* Al₄Sb₃As (P4̄3m), C at an interstitial site, ordered alloy: DD-RSH-CAM (remark: a lower state may be missing; spin-orbit coupling matters here, and is left out; a charge may not be stable; the guest may have taken a host atom's site; this method missed its lab check) transition level above valence band (+2/+1) 0.03 eV, transition level below conduction band (+2/+1) 1.44 eV
* single Sr impurity in organosilicate low-k glass (SiCOH) with one methyl group for each three Si, most stable site in each amorphous cell, cell-averaged: HSE06 on r2SCAN geometries (remark: not checked against measurements; the glass is a bond-switching model) transition level above valence band (+2/0) 4.54 eV
* α-MoO3 (Pnma), interstitial Cu: DD-RSH-CAM (remark: a lower state may be missing; less sure for a partly filled d or f shell; a charge may not be stable; a less sure level; this method missed its lab check) transition level above valence band (+2/0) 3.97 eV, transition level below conduction band (+2/0) 0.69 eV, transition level above valence band (0/-1) 4.18 eV, transition level below conduction band (0/-1) 0.47 eV
* corundum (alumina), complex of H at an interstitial site and Zr replacing Al, charge-state-specific ground-state geometry: r²SCAN (remark: not checked against measurements) transition level above valence band (0/-1) 6.25 eV, pressure coefficient of the transition level's height above the valence band (0/-1) 16 meV/GPa, pressure coefficient of the transition level's depth below the conduction band (0/-1) 34 meV/GPa
* extra Ir atom in porous OSG (SiCOH) with CH3:Si = 2:3, most stable site in each amorphous cell, cell-averaged: HSE06 on r2SCAN geometries (remark: not checked against measurements; the glass is a bond-switching model) transition level above valence band (+2/+1) 0.13 eV, transition level above valence band (+1/0) 3.55 eV, transition level above valence band (0/-1) 4.76 eV
* an extra Zn atom in amorphous Si2N2O, mean over cells' lowest sites: r²SCAN (remark: not checked against measurements; a learned potential made the glass; the guest binds to a flaw of the glass in some cells) transition level above valence band (+2/0) 1.08 eV
* InAl₃P₄ (P4̄3m), Na replacing In, ordered alloy: G0W0@r2SCAN + r2SCAN relaxation energies (remark: the host's gap may be too narrow; not converged with the cell's size; not checked against measurements) transition level above valence band (-1/-2) 1.15 eV
* MgZnSe₂ (P4̄m2), W at an interstitial site, ordered alloy: r2SCAN+rVV10 with HSE06 band edges (remark: a lower state may be missing; spin-orbit coupling matters here, and is left out; less sure for a partly filled d or f shell; a charge may not be stable; the host's gap may be too narrow) transition level above valence band (+1/0) 2.56 eV, transition level below conduction band (+1/0) 0.38 eV, transition level above valence band (0/-1) 2.80 eV, transition level below conduction band (0/-1) 0.14 eV
* ZnTe (zinc telluride) (F4̄3m), Sb replacing Zn, total spin moment of 0 μB in the +1 charge state and 1 μB in the 0 charge state: HSE06 transition level above valence band (+1/0) 1.36 eV, transition level below conduction band (+1/0) 0.89 eV
* monoclinic arsenic triselenide, W replacing As, occupying 4e with 3 Se neighbours at an average 2.43 Å: G0W0@r2SCAN + r2SCAN+rVV10 relaxation energies (remark: a lower state may be missing; spin-orbit coupling matters here, and is left out; less sure for a partly filled d or f shell; a charge may not be stable; not converged with the cell's size; not checked against measurements) transition level above valence band (+3/+2) 0.11 eV
* bixbyite indium oxide, complex of interstitial O and H at an interstitial site, net magnetization 1 μB (q = +2), 0 μB (q = +1), metastable geometry for q = +1: HISS (remark: the pair isn't bound at some charges; this method missed its lab check) transition level above valence band (+2/+1) 1.09 eV, transition level below conduction band (+2/+1) 2.46 eV
* HfO₂ (hafnium oxide) (Pca2₁), complex of Y replacing Hf and Ta replacing Hf, charge-state-specific ground-state geometry: DD-r2SCAN (remark: not checked against measurements) transition level above valence band (0/-1) 5.20 eV, pressure coefficient of the transition level's height above the valence band (0/-1) 16 meV/GPa, pressure coefficient of the transition level's depth below the conduction band (0/-1) -5 meV/GPa